DFT results

r2SCAN meta-GGA gives RbScS₂O₈ (P3̄m1, #164) a ΔHf of -2.2 eV per atom.
r2SCAN+U predicts that Ar₂SrMoF₆ (Fm3̄m, #225) has a ΔHf of -2.6 eV per atom.
r2SCAN+rVV10 predicts that PdNi₂Br₆ (C2/m, #12) has a ΔHf of -0.6 eV per atom.
DFT (PBEsol) predicts that Co8VS8 (Fm-3m) has a ΔHf of -0.6 eV per atom.